PBEsol predicts that the (10-10) Zr3IrNi2Zn3 surface (space group P-62m) (18.3 Å film) has a density of states within about 0.2 eV of the Fermi level of 0.789 states/eV per atom.

HSE06 gives Ni6AlCu (space group C2/m) a magnetic moment of 0.5 μB per atom.

r²SCAN+D4 gives Cd substituting for In (site 2 of 4) in In4AlAsSb4 (space group P1) (1 in 12) (remark: doubtful) a substitution energy of 0.6 eV.

r²SCAN+rVV10 gives Ni6SnSe2 (space group I4mm) (remark: doubtful: it includes the strain energy of another functional's geometry) a formation energy of -0.2 eV per atom.

PBEsol gives a neutral Al vacancy in PtNi3Al4 (space group I4/mmm) (32-atom cell, from the pure elements) a formation energy of 2.4 eV.

SOGGA predicts that a (100)-cut slab of HfCuSi2 (about 7 Å thick) has a work function of 4.4 eV.

PET-MAD-S 1.6 (machine-learned potential) predicts that Cu substituting for Au in SrMgAu2Ge2 (space group C2/m) (1 in 8) has a substitution energy of 0.5 eV.

r2SCAN predicts that Sc6Ga2N (space group Fm-3m) has a formation energy of -0.9 eV per atom.